DFT results

Calculations on Cu2CoO4 (copper cobalt oxide) [P-1] with r2SCANh yield a computed least direct gap of 0.97 eV.
Calculations on Li2MgSiSe4 [I-4] with hybrid DFT (HSE06) yield a computed least direct gap of 3.89 eV.